{"compound": "water-solvated [Co(C2O4)(H2O)4] complex", "system": "octahedral, quartet, ligand bound by 2 carboxyl O; ligand, in any protonation state: oxalate", "method": "B3LYP-D4/C-PCM with no outer waters", "bond length from Co to the ligand's carboxyl O [Å]": 2.069, "shortest bond length from Co to water [Å]": 2.131, "longest bond length from Co to water [Å]": 2.159}
{"compound": "[Co(C3H6NO3)(H2O)4]+ in water", "system": "octahedral, quartet, ligand bound by 1 amine N and 1 carboxyl O, protonated at alcohol O; ligand, in any protonation state: L-serinate", "method": "B3LYP-D4/C-PCM with no outer waters", "bond length from Co to the ligand's carboxyl O [Å]": 2.067, "bond length from Co to the ligand's amine N [Å]": 2.132, "shortest bond length from Co to water [Å]": 2.139, "longest bond length from Co to water [Å]": 2.156}